compound, system, method, remark, nuclear quadrupole coupling constant C_Q of ⁶⁷Zn [MHz], η (EFG)
amorphous Ga-Zn oxide (Ga:Zn = 1:2), "Zn atom (neighbours O at 1.95, 1.98 and 2.03 Å; H at 1.63 Å; nearest metal Zn at 3.07 Å; 1.63 Å from the defect) at an O vacancy holding one H (charge -1; as H on metal; the missing O was bonded to 1 Ga and 3 Zn; nearest metals Zn at 1.8 Å, Zn at 1.9 Å, Ga at 2.3 Å, Zn at 2.4 Å and Zn at 3.3 Å)", LAK on r2SCAN geometries, "such values missed their lab check; a learned potential made the glass; metals trap two of the electrons, and in HSE06 such forms are almost never as stable as charge +1; includes a lasting rearrangement of the glass; the sign means little, as η is near 1", 16.0, 0.91